Simulation summary

We ran DFT (PBEsol) on a cluster of 4 Ir atoms on the bare TiC(100) surface (adsorption only, no surface reaction) (remark: the same calculation in r2SCAN+rVV10 missed its lab check) and found that its energy of the heaped or upright form less the flat-lying form is 1.20 eV.

When gaseous NiF3⁺ (cation of: nickel trifluoride) is calculated with ωB97M-V//ωB97X-D3(BJ) (remark: a ground state's spin is unsure), the ground-state spin multiplicity is 5.

We ran r2SCAN+rVV10 on one Bi atom on free-standing graphene with a six-atom hole (one ring) (remark: not checked against measurements; the top is a crossing of two electronic states; assumes that the spin changes freely; leaving the opening costs more) and found that its barrier to pass through the sheet from where it lands is 0.18 eV.

When an inhibitor layer of p-toluidine (bound by toluidine → C7H8N* + ½ H2) on clean W(110) surface (cell footprint 1.48 nm²) is calculated with rev-vdW-DF2//r2SCAN+rVV10 (remark: r2SCAN+rVV10 missed its lab check on layers' densities and losses), the reaction energy per added molecule (from 0 to 0.7 per nm²) is -3.09 eV, the reaction energy per added molecule (from 0.7 to 1.3 per nm²) is -2.96 eV, the reaction energy per added molecule (from 1.3 to 2 per nm²) is -1.73 eV and the reaction energy per added molecule (from 2 to 2.7 per nm²) is 0.98 eV.

We ran LAK on NiP (Pbca) (geometry optimized at the r²SCAN level, axis convention a < c < b) and found that its mean Fermi velocity is 3.48 ×10⁵ m/s.

When H_O in monoclinic Ga2O3 (1×10²⁰ cm⁻³ defects in charge state +1 on the threefold O site adjoining two tetrahedrally coordinated Ga, excluding scattering by free carriers) is calculated with HSE06 (partly with r2SCAN force constants) + T-matrix and Boltzmann transport (remark: the same calculation in r2SCAN missed its lab check on dopants that give free carriers; the defect's scattering is probably a little low; the longest shear waves are probably too slow), the mean phonon-defect scattering rate (1 THz) is 0.18 ns⁻¹.

We ran DFT (r2SCAN) on asymmetric Σ3 (441)/(225) tilt boundary about [1-10] in face-centred cubic aluminum and found that its radius of the largest interstitial hole, to the nearest nucleus is 2.14 Å.

We ran harmonic transition-state theory on RPBE//rev-vdW-DF2 on c-[CH2CHCHCHCHCHCHCH]* + O* → c-[CCHCH2CHCHCHCHCH]* + OH* on Cu(111) and found that its log10 of the forward rate constant in s⁻¹ (200 °C, per site at unit coverages) is 3.9, its log10 of the forward rate constant in s⁻¹ (300 °C, per site at unit coverages) is 5.5, its log10 of the forward rate constant in s⁻¹ (400 °C, per site at unit coverages) is 6.6 and its log10 of the backward rate constant in s⁻¹ (300 °C, per site at unit coverages) is 7.5.

We ran scalar-relativistic PBE0 on an isolated neutral Ga–Tc atom pair (lowest-energy spin-unrestricted solution found) (remark: unlike r2SCAN's) and found that its net number of unpaired spins (0.3 Å apart) is 0.00, its net number of unpaired spins (1.3 Å apart) is 0.00 and its net number of unpaired spins (1.5 Å apart) is 2.

When Cl diffusing interstitially in wurtzite GaN (P63mc) (path: the lowest for long-range travel, charge +1) is calculated with DFT (r2SCAN) (remark: a rival form or path lies close; it may have changed its form; not checked against measurements), the migration barrier at +2% biaxial strain in the (001) plane is 0.944 eV and the migration barrier at +1% strain under uniaxial stress along [100] in the most favourable orientation is 0.992 eV.

When the gas-phase fragmentation of SbOF⁺ to O⁺ and neutral SbF is calculated with ωB97M-V//ωB97X-D3(BJ) (remark: not checked against measurements), the dissociation energy at 0 K is 8.11 eV.

We ran PBEsol on r2SCAN+rVV10 geometries on F-for-O substitution at the (100) 180° domain wall of tetragonal PbTiO3 (a and b fixed to the SrTiO3 lattice, q = +1, defect site (0.5, 0.5, 0) in the paraelectric reference cell, 65 Å² of wall per defect, wall kept planar as it moves) (remark: not checked against measurements) and found that its barrier for the same area of wall without the defect is 0.317 eV.

We ran r2SCAN+rVV10 on the etch step (*Si)(*SiH)2SiF + HF(g) + H2O(g) → (*SiH)2SiF2 + *SiH + H2O(g) (HF breaking the Si-Si back bond, with H2O as the proton's relay) on Si(110) with a single hydrogen atom chemisorbed on each first-layer silicon atom (computational cell spanning 1.25 nm² in the surface plane) and found that its zero-point correction to the co-adsorption energy of both molecules before reaction is 0.16 eV and its zero-point correction to the reaction energy (from the separated reactants to the separated products) is 0.02 eV.

We ran hybrid DFT (HSE06) on Ni_Ge in argutite (GeO2) (minimum-energy configuration at every charge state) (remark: not checked against measurements) and found that its transition level above valence band (0/-1) is 1.19 eV, its pressure coefficient of the transition level's height above the valence band (0/-1) is 29 meV/GPa and its pressure coefficient of the transition level's depth below the conduction band (0/-1) is 24 meV/GPa.

We ran HSE06-D3(BJ)//r2SCAN+rVV10 on the etch step *Ti + *OH + HBr(g) → *Ti-Br + H2O(g) (HBr turning OH into H2O) on anatase TiO2(001) hydroxylated to 4.7 terminal OH per nm² (simulation cell with a 1.28 nm² cross-section parallel to the surface) (remark: not checked against measurements) and found that its adsorption energy before reaction (negative if bound) is -0.48 eV, its reaction energy (from the separated reactants to the separated products) is 1.24 eV and its reaction energy (from the separated reactants to the adsorbed products, before desorption) is -0.64 eV.

When the BCl3/Co(0001) adsorption system is calculated with r2SCAN+rVV10//rev-vdW-DF2 (remark: the same calculation in rev-vdW-DF2 missed its lab check on binding energies), the harmonic free energy of adsorption at 10 Pa (200 °C) is -0.31 eV, the harmonic free energy of adsorption at 10 Pa (300 °C) is -0.07 eV and the harmonic free energy of adsorption at 10 Pa (400 °C) is 0.17 eV.

When the formation of Ti(CH3C(CH2)CH3)I3* and H* from Ti(CH3CH(CH2)CH3)I3* on the Al-terminated (110) facet of Al3Ti is calculated with r2SCAN+rVV10//rev-vdW-DF2 (remark: the same calculation in rev-vdW-DF2 missed its lab check; may include the slab's own magnetism; further bonds break past the saddle), the activation barrier from the adsorbed reactant is 1.21 eV.

When an O atom (bonded to 1 Si at 1.70 Å, 1 Zr at 2.06 Å and 1 Hf at 2.20 Å; 2.2 Å from the defect's centre; 0.1 Å into the amorphous SiO2 from the interface) at an O vacancy (charge -2; 0.3 Å into the orthorhombic Hf0.5Zr0.5O2 from the interface) in a stack of orthorhombic Hf0.5Zr0.5O2(100)/amorphous SiO2 stack is calculated with r2SCAN ΔSCF on HSE06 geometries (remark: atoms' shifts narrowly missed their lab check; one small model of the interface; the alloy is an ordered stand-in), the core-level O 1s binding-energy shift (relative to the same atom without the defect) is -1.28 eV.

When A15 Mo3Ge (Fuchs–Sondheimer p = 0, no grain-boundary scattering, averaged over orientations) is calculated with r2SCAN with spin–orbit coupling + a Boltzmann size-effect model (remark: not checked against measurements; its bulk resistivity comes from a calculation that missed its lab check), the square-wire resistivity at 295 K (5 nm wide) is 33.7 μΩ cm, the square-wire resistivity at 295 K (10 nm wide) is 24.3 μΩ cm, the square-wire resistivity at 295 K (20 nm wide) is 19.6 μΩ cm and the square-wire resistivity at 295 K (50 nm wide) is 17.1 μΩ cm.

When an In atom (neighbours O at 2.08, 2.08, 2.12, 2.14 and 2.18 Å; nearest metal Zn at 3.09 Å; 4.63 Å from the defect) at an O vacancy (charge +1; the missing O was bonded to 3 In; nearest metals In at 2.0 Å, In at 2.1 Å, In at 2.9 Å, In at 3.2 Å and In at 3.7 Å) in amorphous In-Zn-O with In:Zn = 2:1 is calculated with DFT (r2SCAN) (remark: not checked against measurements; a learned potential made the glass; it may ionize in a larger cell; this method's Ga and In couplings were 30 to 70% too small in two measured radicals; the isotropic part lacks core polarization; this form is never the stable one in HSE06), the isotropic ¹¹⁵In hyperfine coupling is 126 MHz, the principal ¹¹⁵In hyperfine value (smallest in size) is 124 MHz, the principal ¹¹⁵In hyperfine value (middle in size) is 124 MHz and the principal ¹¹⁵In hyperfine value (largest in size) is 129 MHz.

When hydrogen adatom on hydrogen-precovered ruthenium (0001) (7.5 × 10¹⁴ preadsorbed atoms/cm²) (1.59 nm² of surface per periodic cell) is calculated with optB88-vdW//rev-vdW-DF2 (remark: the same calculation in rev-vdW-DF2 missed its lab check on clean surfaces; the clean surface's cell may differ in width), the change in adsorption energy from the clean surface (positive if weaker) is 0.05 eV.

We ran r2SCAN with semicore states on an In atom (bonded to 6 O at 2.06 to 2.34 Å) in low-density amorphous structure of InGaZnO4 at 5.24 grams per cubic centimetre (quenched structure 3, no defects) (remark: such values missed their lab check, which had only other elements; a learned potential made the glass; the sign means little, as η is near 1) and found that its quadrupole coupling C_Q of ¹¹⁵In is 249 MHz.

When the reaction O-[C6H11]* + HfCl4 → O-HfCl3* + [C6H11]Cl at a full inhibitor layer of 3-hexyne (bound by hexyne + H* → C6H11*; 2.5 per nm²) on amorphous HfO2 with 6.7 OH per nm² (1.19 nm² cell) is calculated with r2SCAN+rVV10 (remark: not checked against measurements; one patch of a glass that a learned potential made), the reaction energy (from the separated reactants to the adsorbed products) is -1.06 eV.

We ran DFT (LDA) on a parallel bilayer of InSe in AbbA AbbA stacking (under 4 GPa of vertical compressive stress, atomic planes lettered upward, capitals mark anions) (remark: not checked against measurements) and found that its energy (enthalpy) relative to AbbA BccB stacking is 345.87 meV per unit cell and its interlayer spacing between the facing atomic planes is 3.249 Å.

When the gas-phase reaction ZnH(NEtMe) → Zn + HNEtMe is calculated with r2SCAN-D4//PBE0-D3(BJ) (remark: not checked against measurements), the activation enthalpy at 298 K (one step) is 224.9 kJ/mol.

When an ordered alloy with C substituting for 1 of 8 P atoms in InP (F-43m) (electrically neutral F-43m cell of In8P7C, tensile test along [111], fully relaxed apart from the imposed strain) is calculated with DFT (r2SCAN), the transverse strain (along [1-10], at 15% tensile strain) is -2.5 %, the transverse strain (along [1-10], at 16.2% tensile strain) is -2.4 % and the transverse strain (along [1-10], at 17.5% tensile strain) is -2.3 %.

We ran PBEsol + Boltzmann transport on RhSi (Pnma) (remark: the same calculation in r2SCAN missed its lab check) and found that its phonon-limited resistivity at 373 K (along a) is 335 μΩ cm, its phonon-limited resistivity at 373 K (along b) is 37.7 μΩ cm, its phonon-limited resistivity at 373 K (along c) is 85.9 μΩ cm and its phonon-limited resistivity at 373 K (averaged over directions) is 72.9 μΩ cm.

When Pca2₁ Hf0.5Zr0.5O2 with 3.12% Mg on cation sites, compensated by vacancies on 1.56% of O sites ((001) film with εxx = εyy = -1% in the film plane, one quasirandom Zr16Hf15MgO63 supercell, monodomain, index 1 for the long axis, index 3 for the polarization direction relative to fluorite) is calculated with DFT (LDA) (remark: not checked against measurements), the piezoelectric constant d33,f of a clamped film (along its normal) is -2.81 pm/V.

We ran r2SCAN on HSE06 geometries on B on Si's site next to interstitial H in 4H-SiC (P63mc) (4H polytype, charge -1, spin 1/2, on the hexagonal site of Si, about C3v symmetry, nucleus: C with 1 H at 1.09 Å and 3 Si at 1.85 Å, 2.8 Å from the atom with the most spin) (remark: in a test radical the isotropic part was over 25% off the all-electron value) and found that its isotropic ¹³C hyperfine coupling a is 30.7 MHz and its axial ¹³C hyperfine coupling b (A∥ = a + 2b) is 3.56 MHz.

We ran hybrid DFT (HSE06) on a near-interfacial Si DB (back bonds to 2 O and 1 Si) in the SiO2/Si0.75Ge0.25(110) structure with Si0.75Ge0.25 constrained in-plane to the Si lattice (1.4 Å into the amorphous SiO2 from interface 1, total charge 0, reaction: Si-H → bare Si + H in a nearby bond) (remark: one path at one site in one model; the bonds that change differ from those named; this method missed its lab check) and found that its reaction energy (final less initial state) is 2.44 eV.

When vacancies created by randomly removing Sc atoms in Al3Sc (Pm-3m) (Sc-site fraction 48%, overall site fraction 12.0/100) is calculated with DFT (PBEsol), the density is 2.70 g/cm³ and the volume change from the perfect crystal with as many sites (uncertain by 0.5 points or more) is -5.4 %.

We ran hybrid DFT (HSE06) on V_Ga in cubic GaAs (charge -1, spin 1, about C3v symmetry, nucleus: As with 3 Ga at 2.44 to 2.46 Å, with the most spin, mean of 3 alike) (remark: probably depends on the cell's size; rough, as it's sensitive to the k-mesh) and found that its quadrupole coupling eQVzz/h of ⁷⁵As is 57.7 MHz and its field-gradient asymmetry η is 0.06.